First-principles data

## C6H4F8N2O6 (P-1), -0.8% biaxial strain in the (100) plane
HISS results
remark: doubtful
directionally averaged hole effective mass (harmonic mean): 5.746 m0

## ZrNi2Cd3 (P6/mmm)
HSE06 hybrid DFT results
calculated band gap Eg: 0.00 eV

## ordered Mg0.5Hg0.5S (Cm), +1% biaxial strain in the (001) plane
HSE06 hybrid DFT results
maximum distance from Hg to its first-shell neighbors: 2.576 Å
lattice strain perpendicular to the (001) planes: -1.280 %

## ordered Mg0.5Zn0.5S (P3m1)
HSE06 hybrid DFT results
cell length a: 3.927 Å
unit cell dimension c: 6.392 Å
mass density: 2.992 g/cm³
mean nearest-neighbour distance: 2.376 Å

## RbMg3CdP3 (Pmm2)
DFT-LDA results
CBM effective mass: 0.37 m0

## Cu2Ge (P-62m)
r2SCAN meta-GGA results
near-Fermi-level density of states (DOS, window half-width ≈ 0.2 eV): 0.281 states/eV per atom
relative energy E_rel (reference: Fm-3m structure): 39.89 meV/atom

## Ca2LaIn9 (P4/mmm)
mTASK results
near-Fermi-level density of states (DOS, window half-width ≈ 0.4 eV): 0.426 states/eV per atom

## Cs2FeBrF6 (I4/mmm), spins alternating (110) planes
r2SCAN meta-GGA results
remark: doubtful: the cells may differ in a second way, such as a distortion that only some of them made, so their differences needn't come from the stated change
mean atomic volume: 19.9 Å³/atom

## RhSnS (P2_1/c)
r2SCAN meta-GGA results
formation energy per atom: -0.61 eV per atom

## Y2InGaAl3Sb7 (Cm)
GW (G0W0@r2SCAN) results
remark: doubtful
calculated direct band gap: 0.530 eV

## IrIn2BiO8 (Cmmm), -1.6% biaxial strain in the (001) plane
DFT (PBEsol) results
near-Fermi-level density of states (DOS, window half-width ≈ 0.4 eV): 0.284 states/eV per atom
near-EF spin polarization: 12.71 %
maximum local spin moment: 0.777 μB
E(ε) − E(0): 5.821 meV/atom
average in-plane stress (tensile positive): -4.292 GPa

## Ti5Se4 (I4/m), at 5 GPa
DFT (PBEsol) results
near-Fermi-level density of states (DOS, window half-width ≈ 0.2 eV): 0.667 states/eV per atom

## Hf7Mn2 (C2/m)
TM results
near-Fermi-level density of states (DOS, window half-width ≈ 0.2 eV): 0.740 states/eV per atom

## PtPdCo6Si4 (Pm)
r2SCAN meta-GGA results
formation energy per atom: -0.37 eV per atom

## TiNi6Ga (P4/mmm), +3.6% shear strain between [100] and [001]
PET-MAD-S 1.6 (machine-learned potential) results
E(ε) − E(0): 5.637 meV/atom
shearing stress: 4.531 GPa

## C18H24N2O4 (P-1), at 1 GPa
r2SCAN+D3(BJ) results
remark: doubtful
CBM effective mass: 1.10 m0

## ordered Cd0.5Zn0.5S0.25Te0.75 (R3m), on the lattice of Mg2Zn2STe3
DFT (PBEsol) results
single-crystal elastic constant C44: 15.70 GPa
νH: 0.352
polycrystalline P-wave velocity: 3.610 km s⁻¹
polycrystalline transverse sound velocity: 1.723 km s⁻¹
elastic-constant Debye temperature TD: 190.0 K

## CoNi5 (P2/m), +0.5% biaxial strain in the (100) plane
MEAM (force field) results
E(ε) − E(0): 0.609 meV/atom
average in-plane stress (tensile positive): 1.775 GPa

## LaAu4Al3 (P4/mmm)
HISS results
near-Fermi-level density of states (DOS, window half-width ≈ 0.2 eV): 0.458 states/eV per atom

## YScTi2V2Ir4 (C222)
r2SCAN meta-GGA results
mean atomic volume: 18.1 Å³/atom

## NiTa2Cl12 (P-1), -3.6% uniaxial strain along [100]
TASK results
magnetic moment per atom: 0.13 μB/atom

## ordered Zr0.5Ti0.5Ge0.5Si1.5 (C2), +3.6% uniaxial strain along [001], other dimensions held
PET-MAD-S 1.6 (machine-learned potential) results
E(ε) − E(0): 16.44 meV/atom
longitudinal stress in uniaxial tension (+) or compression (−): 8.759 GPa

## Cd3HgZn3S7 (R3m)
DFT (PBEsol) results
directionally averaged hole effective mass (harmonic mean): 0.341 m0

## silver bismuth telluride (R3m)
PET-MAD-S 1.6 (machine-learned potential) results
remark: without LO-TO splitting
top zone-centre optical mode: 141 cm^-1

## nickel diselenide (C2/m), +3.6% biaxial strain in the (001) plane, other dimensions held
r2SCAN meta-GGA results
calculated band gap Eg: 0.00 eV

## Y2RePt3Si4 (P-4m2)
SG4 results
mean atomic volume: 16.8 Å³/atom

## Ca4Cu8PbGeAs6 (I-42m)
PET-OMAD-S (machine-learned potential) results
mean atomic volume: 17.8 Å³/atom

## La3RuGa (Fmmm), +4.5% shear strain between [001] and [100]
SCAN+rVV10 results
near-Fermi-level density of states (DOS, window half-width ≈ 0.2 eV): 0.642 states/eV per atom

## MnCu4Hg5 (P4/mmm)
MS-PBEl results
remark: doubtful
near-EF spin polarization: -10.77 %

## AgFeSnSe4 (Imma), -1% biaxial strain in the (001) plane
DFT (PBEsol) results
maximum distance from Ag to its first-shell neighbors: 2.601 Å
lattice strain perpendicular to the (001) planes: 1.238 %

## selenium dioxide (P1)
RPA@r2SCAN results
remark: doubtful: it includes the strain energy of another functional's geometry
formation energy per atom: -0.70 eV per atom
expt.: SeO2 (P42/mbc): formation enthalpy = -225.35 kJ/mol, or -0.77853 eV/atom (298 K)

## ZnInPSe (R3m)
r2SCAN meta-GGA results
CBM effective mass: 0.11 m0